K4Tl3AuO8 in C2/m by r2SCAN → electrons per atom (filled shells, Au 5d) 8.8, band centre from the valence band top (filled shells, Au 5d) -3.66 eV, electrons per atom (filled shells, O 2p) 5.0, band centre from the valence band top (filled shells, O 2p) -2.00 eV
Ag5Fe2F12 in C2/m, No. 12 by r²SCAN+U → electrons per atom (filled shells, Ag 4d) 9.8, band centre from the valence band top (filled shells, Ag 4d) -1.32 eV, electrons per atom (filled shells, Fe 3d) 5.5, band centre from the valence band top (filled shells, Fe 3d) -7.48 eV, electrons per atom (filled shells, F 2p) 5.7, band centre from the valence band top (filled shells, F 2p) -4.45 eV
TlCr(SeO4)2 in P-3, No. 147 by r2SCAN → electrons per atom (filled shells, Se 4p) 1.4, band centre from the valence band top (filled shells, Se 4p) -6.53 eV, electrons per atom (filled shells, O 2p) 4.9, band centre from the valence band top (filled shells, O 2p) -3.42 eV
TaCoAu in Cmcm by r2SCAN → electrons per atom (filled shells, Ta 5d) 4.1, band centre from the Fermi level (filled shells, Ta 5d) -2.75 eV, electrons per atom (filled shells, Co 3d) 7.8, band centre from the Fermi level (filled shells, Co 3d) -2.50 eV, electrons per atom (filled shells, Au 5d) 9.6, band centre from the Fermi level (filled shells, Au 5d) -4.98 eV